PBEsol predicts that Ta3W2Ru (space group Cmmm) has a calculated density of 17.27 g/cc, a mean nearest-neighbour distance of 2.751 Å, a unit-cell parameter a of 4.511 Å, a b-axis lattice constant of 13.53 Å, a cell length c of 6.375 Å and a mean distance d_avg of the 8 nearest atoms from the Ru site of 2.758 Å.
PBEsol predicts that GaCo₄Sc₅ (space group P4/mmm) (+0.8% uniaxial strain along [100]) has a volume per atom of 15.3 Å³ per atom.
PBEsol gives Tl₂Te₅ (space group C2/m) a formation energy of -0.09 eV atom⁻¹.
HSE06 predicts that SnZnSr (space group P6̄m2) (on the lattice of SrAgSn) has a density of states N(E) averaged over approximately E_F ± 0.2 eV of 0.478 states/eV per atom.
PBEsol gives In2CuSb (space group Amm2) (remark: doubtful) a density of states N(E) averaged over approximately E_F ± 0.2 eV of 0.326 states/eV per atom.
LDA predicts that Hg₂Mg₃S₄Se (space group I4̄m2) has a volume per atom of 23.6 Å³ per atom.
MACE-MPA-0 (machine-learned potential) predicts that TlScS₂O₈ (space group P3̄m1) (remark: without LO-TO splitting) has a highest phonon wavenumber at q = 0 (without LO–TO splitting) of 1211 cm^-1.
HSE06 predicts that Ni₃Pt₄Pd₂Fe₃ (space group P2/m) (remark: doubtful: it includes the strain energy of another functional's geometry) has a formation energy of -0.44 eV atom⁻¹.
rSCAN predicts that TaBiSr₂O₆ (space group Amm2) has an electron effective mass of 0.90 m_0.
TM gives CaPdPO6 (space group P312) (-3.6% biaxial strain in the (0001) plane) a ΔE vs. the undeformed cell of 33.17 meV atom⁻¹ and a mean in-plane normal stress in the tension-positive convention of -12.86 GPa.
HSE06 gives Zn₄CdMgO₆ (space group P3) (-1.5% biaxial strain in the (0001) plane) a volume per atom of 12.4 Å³ per atom.
PBEsol gives In₃CdCo₄ (space group P4/mmm) a density of states N(E) averaged over approximately E_F ± 0.2 eV of 0.630 states/eV per atom, a G_VRH of 66.87 GPa, an aggregate Young's modulus Y (VRH) of 175.0 GPa, an elastic stiffness c11 of 201.8 GPa, an elastic stiffness c12 of 131.3 GPa and an elastic stiffness c13 of 124.2 GPa.